Calculated properties

monoclinic Sc₂AlGa₃N₆ (#10) by DFT-PBEsol → enthalpy of formation -0.94 eV per atom
orthorhombic Cd₂CrMnO₅ (#46) by PBE+U → enthalpy of formation -1.64 eV per atom